DFT results

crystal  space group  theory  remark  ΔHf [eV per atom]
strontium scandium telluride (SrScTe₃)  C2/m, #12  DFT-LDA  doubtful: it includes the strain energy of another functional's geometry  -1.19